Relaxed structures from a DFT study of these cases:
- the reaction Ba* + 2 F* → Ba vacancy + BaF2(g) at a top Ba atom (originally bonded to 7 F) on BaF2(111)
- the reaction Ba* + 2 F* + 2 PMe3(g) → Ba vacancy + BaF2(PMe3)2(g) at a top Ba atom (originally bonded to 7 F) on BaF2(111)
- the etch reaction BaF2(s) + 2 PMe3(g) → BaF2(PMe3)2(g) of bulk BaF2 (Fm-3m)
- a top Ba atom (originally bonded to 7 F) carrying 1 PMe3 on BaF2(111)

They can include metastable forms and reference structures, such as a clean host or a free molecule. Learned potentials proposed many of the starting structures, and made any amorphous part.

A molecule (BaC6F2H18P2), relaxed in r2SCAN+rVV10:
29
BaC6F2H18P2
Ba -0.371 -2.805 0.197
F 0.977 -2.502 1.995
F -2.603 -2.691 0.65
P -1.967 0.072 -0.476
C -3.56 -0.359 -1.267
C -2.532 0.47 1.22
C -1.673 1.753 -1.161
H -3.897 -1.295 -0.821
H -3.423 -0.503 -2.339
H -4.309 0.421 -1.108
H -3.333 1.214 1.209
H -1.702 0.85 1.817
H -2.895 -0.455 1.668
H -2.542 2.4 -1.023
H -1.452 1.683 -2.227
H -0.814 2.213 -0.67
P 2.19 -0.601 -0.16
C 2.93 0.616 -1.321
C 1.627 0.507 1.187
C 3.683 -1.319 0.619
H 2.141 1.225 -1.765
H 3.446 0.095 -2.129
H 3.642 1.274 -0.816
H 2.433 1.163 1.526
H 0.793 1.121 0.842
H 1.29 -0.121 2.012
H 3.345 -1.95 1.442
H 4.352 -0.543 0.999
H 4.227 -1.933 -0.1

A molecule (BaC6F2H18P2), relaxed in r2SCAN+rVV10:
29
BaC6F2H18P2
Ba -1.352 -1.661 -1.954
F -0.619 -2.758 -0.089
F -3.525 -1.069 -1.991
P 1.655 0.049 -1.757
C 3.172 0.331 -2.752
C 1.575 1.623 -0.821
C 2.284 -1.1 -0.474
H 2.992 1.118 -3.485
H 3.435 -0.579 -3.292
H 4.014 0.622 -2.12
H 2.525 1.841 -0.326
H 1.328 2.444 -1.495
H 0.785 1.552 -0.073
H 1.471 -1.386 0.194
H 3.108 -0.66 0.094
H 2.635 -2.015 -0.954
P -1.64 0.066 0.832
C -3.064 -1.003 1.248
C -0.499 -0.334 2.208
C -2.27 1.715 1.335
H -2.728 -2.04 1.195
H -3.443 -0.793 2.252
H -3.85 -0.859 0.506
H 0.384 0.307 2.177
H -0.185 -1.371 2.078
H -0.985 -0.218 3.18
H -2.642 1.707 2.363
H -1.48 2.463 1.253
H -3.082 2.007 0.668
